When Sc$_3$Mo$_4$ (100) in No. 139 (d$_{slab}$ = 4.8 Å) is calculated with DFT-r2SCAN, the density of states within about 0.2 eV of the Fermi energy is 1.421 states/eV per atom.

When the (001) surface of CrB4 in Pnnm (4.2 Å film) is calculated with DFT-r2SCAN, the density of states within about 0.2 eV of the Fermi energy is 0.216 states/eV per atom and the electron spin polarization in an energy window around E$_F$ is -16.37 %.

When MgNb$_2$Ir$_3$ in No. 123 is calculated with OFR2, the density of states within about 0.2 eV of the Fermi energy is 0.806 states/eV per atom.

We ran DFT-HSE06 on HfZr$_3$S$_6$ (010) in No. 12 (d$_{slab}$ = 10.7 Å) and found that its density of states within about 0.2 eV of the Fermi energy is 0.383 states/eV per atom.